DFT results

compound  space group  system  method  CBM depth below vacuum [eV]
(100)-oriented Si₂GeSn surface  Ama2  10.0 Å film, hydrogen-capped  sX-LDA  3.77